DFT results

Task: estimate the HISS result for N_O near the a-HfO2/a-InGaZn4O7 interface (at a depth of 6.5 Å in amorphous InGaZn4O7 from interface 2, with 1 Ga, 1 In and 2 Zn nearest neighbors) (remark: one site in one model; a metastable level in HSE06; the glass itself may hold the carrier; includes a wider rearrangement of the stack; not converged with the cell's size; an unsure charge correction; the same calculation in HSE06 missed its lab check).
Answer: defect level (+5/+4) above E_V of a-InGaZn4O7 3.08 eV